DFT results

Crystal & Symmetry & Case & Method & Remark & Energy of substitution [eV] \\
\hline
Mg3Pb5S8 & Amm2 & Ga substituting for Mg (site 1 of 2), 1 in 6 & r2SCAN & - & 2.76 \\
ZrNi12 & C2/m & copper substituting for nickel (Cu_Ni) (12-fold site), substituted fraction x = 1/24 & r2SCAN & - & 0.14 \\
RuIr3 & P-6m2 & palladium substituting for iridium (Pd_Ir) (next to 12 Ir), substituted fraction x = 1/27 & PBEsol & - & 0.30 \\
Hf2Ge & I4/mcm & titanium substituting for hafnium (Ti_Hf), substituted fraction x = 1/16 & vdW-DF2 & doubtful: it includes the strain energy of another functional's geometry & 0.25 \\
IrIn6 & P4/mmm & cadmium substituting for indium (Cd_In) (site 1 of 3), substituted fraction x = 1/24 & HSE06 & - & 0.02 \\
enargite-type Cu3PSe4 & - & cadmium substituting for copper (Cd_Cu) (site 1 of 2), substituted fraction x = 1/12 & PBEsol & - & 0.09 \\
IrIn3 & P42/mnm & Tl substituting for In (2-fold site), 1 in 24 & HSE06 & - & 0.56 \\
Pt4S3Se3Te2 & P1 & As substituting for Te (site 1 of 2), 1 in 4 & rVV10 & - & 0.23 \\
Ir3Si & I4/mcm & tantalum substituting for iridium (Ta_Ir) (13-fold site), substituted fraction x = 1/24 & r2SCAN+SOC & doubtful: it includes the strain energy of another functional's geometry & -1.23 \\
SrCl4 & P-1 & tellurium substituting for chlorine (Te_Cl) (site 3 of 4), substituted fraction x = 1/24 & PET-OMat-S (machine-learned potential) & - & 0.79 \\
SrMgPt2Zn & I-4m2 & calcium substituting for strontium (Ca_Sr), substituted fraction x = 1/5 & WC & doubtful: it includes the strain energy of another functional's geometry & 0.08 \\
ZrAuGe2 & P4/mmm & palladium substituting for gold (Pd_Au), substituted fraction x = 1/8 & SG4 & doubtful: it includes the strain energy of another functional's geometry & -0.71 \\
Ti4Co7Ge6 & Im-3m & arsenic substituting for germanium (As_Ge), substituted fraction x = 1/12 & r2SCAN & - & -0.12 \\
Ti3TaAl2N2 & P3m1 & oxygen substituting for nitrogen (O_N) (next to 3 Ta and 3 Ti), substituted fraction x = 1/8 & MACE-MPA-0 (machine-learned potential) & - & -1.01 \\
AuInTe2 & P2_1 & selenium substituting for tellurium (Se_Te) (4-fold site), substituted fraction x = 1/16 & HSE06 & doubtful: it includes the strain energy of another functional's geometry & -0.17 \\
Sc4Au3Sn & R-3m & Ge substituting for Sn, 1 in 4 & MACE-MPA-0 (machine-learned potential) & - & -0.34 \\
Cd3SSeTe & P63mc & O substituting for S, 1 in 6 & r2SCAN & - & 0.08 \\
Nb5Si3 & Fmmm & V substituting for Nb (4-fold site), 1 in 20 & LDA & doubtful: it includes the strain energy of another functional's geometry & 0.03 \\
Fe6BGe2 & P-62m & Pb substituting for Ge, 1 in 6 & PBEsol & - & 2.79 \\
Ga7Te10 & R32 & antimony substituting for tellurium (Sb_Te) (site 1 of 5), substituted fraction x = 1/20 & rev-vdW-DF2 & doubtful: it includes the strain energy of another functional's geometry & 0.79 \\
Sn5Ge5Si2 & Pm & bismuth substituting for germanium (Bi_Ge) (next to 1 Ge and 3 Sn), substituted fraction x = 1/10 & HSE06 & doubtful: it includes the strain energy of another functional's geometry & 0.94 \\
Ti4GaC2As & P-6m2 & tantalum substituting for titanium (Ta_Ti) (site 2 of 2), substituted fraction x = 1/16 & SG4 & - & 0.18 \\
MnIn2S2Se2 & Cm & iron substituting for manganese (Fe_Mn), substituted fraction x = 1/4 & PET-OMat-S (machine-learned potential) & doubtful: it relaxed to a cell whose proportions differ from the given one's by over 8% & 0.89 \\
BaLa2RuO6 & R-3 & hafnium substituting for lanthanum (Hf_La), substituted fraction x = 1/8 & r2SCAN & doubtful: it includes the strain energy of another functional's geometry & -0.08 \\
HfSHBr & - & indium substituting for hafnium (In_Hf) in a sheet, substituted fraction x = 1/9 & PBEsol & - & 4.88 \\
MgCdHg6S8 & P-42m & Te substituting for S (next to 1 Cd and 3 Hg), 1 in 16 & SG4 & doubtful: it includes the strain energy of another functional's geometry & 0.36 \\
ordered Mg0.25Cd0.75Se0.25Te0.75 & Amm2 & sulfur substituting for selenium (S_Se), substituted fraction x = 1/4 & SOGGA11 & doubtful: it includes the strain energy of another functional's geometry & 0.16 \\
β1-Cu3Al & Fm-3m & gallium substituting for aluminum (Ga_Al), substituted fraction x = 1/8 & PET-OMAD-S (machine-learned potential) & - & 0.31 \\
Sr2Ni4Ga3Sn & C222 & zinc substituting for nickel (Zn_Ni) (site 2 of 3), substituted fraction x = 1/12 & PET-OMat-S (machine-learned potential) & - & 0.18 \\
Ge7C5 & Cm & manganese substituting for germanium (Mn_Ge) (site 5 of 7), substituted fraction x = 1/21 & LDA & doubtful: it includes the strain energy of another functional's geometry & 0.86 \\
tetragonal PtS & - & indium substituting for platinum (In_Pt), substituted fraction x = 1/16 & SCAN & doubtful: it includes the strain energy of another functional's geometry & 0.48 \\
Fe3Sn2Ge & P6/mmm & indium substituting for germanium (In_Ge), substituted fraction x = 1/6 & PBEsol & not the ground state & 0.07 \\